First-principles data

DFT-LDA gives AgZr2Al [P4/mmm, No. 123] (remark: without LO-TO splitting) a top optical phonon of 307 cm-1.
r2SCAN+D4 predicts that RbInO2 [R-3m, No. 166] has an energy of formation of -1.77 eV/atom.
DFT-LDA predicts that MgGePAs [R3m, No. 160] (remark: doubtful: it includes the strain energy of another functional's geometry) has an energy of formation of -0.19 eV/atom.
r²SCAN gives Ra2LaSbO6 [R-3, No. 148] a volume of 16.7 Å³/atom.
vdW-DF3-opt1 gives Ca2PdO4 [Cmmm, No. 65] a lowest optical phonon at the zone centre (negative if imaginary) of 124.2 cm⁻¹.
HSE predicts that KAg2PTe4 [I-42m, No. 121] has a calculated band gap of 0.94 eV.
GGA-PBEsol gives PbMg4SeTe4 [I4/mmm] (at 4 GPa) a volume of 24.6 Å³/atom.
r²SCAN gives Ti2Mo2C3 [C2/m] (+2.25% biaxial strain in the (001) plane) a longest distance from Mo to its first shell of neighbours of 2.153 Å and a strain normal to the (001) plane of -1.101 %.